Calculated properties

| Compound | Symmetry | System | Functional | Remark | Result | observed |
|---|---|---|---|---|---|---|
| rock-salt YS | Fm-3m, cubic | (001) face, 13.8 Å film | PBE | - | density of states within about 0.2 eV of the Fermi energy 0.411 states/eV per atom | - |
| Ga5InP2As4 | Pm, monoclinic | neutral gallium vacancy defect (VGa) (site 3 of 5), 24-atom cell, from the pure elements | PBEsol | doubtful | defect formation energy 3.24 eV | - |
| SnZnNiFe | P4mm, tetragonal | (110) face, 4.3 Å film | MACE-MPA-0 (machine-learned potential) | - | specific surface energy 0.62 J/m^2 | - |
| AlRhCo | P3m1, trigonal | (11-20) face, 6.7 Å film | AM05 | - | density of states within about 0.2 eV of the Fermi energy 1.124 states/eV per atom; spin polarisation near the Fermi level -47.30 %; maximum spin magnetic moment on a single atom 1.478 μB | - |
| Mo4Ta | Fmmm, orthorhombic | - | SevenNet-l3i5 (machine-learned potential) | - | average volume per atom 16.3 Å³/atom | - |
| wurtzite InSb | - | (10-10) face, 15.9 Å film | PBE | - | IP 4.50 eV | InSb (F-43m): ionisation energy 4.77 eV |
| SnHfGe2O8 | I-4, tetragonal | - | PBE0 | - | computed widest band gap in the vicinity of the Fermi level 4.586 eV; computed E_gap (HOMO-LUMO) 4.586 eV | - |
| Zn2Cd3Se4Te | Cm, monoclinic | - | PBE | - | enthalpy of formation -0.60 eV/atom | - |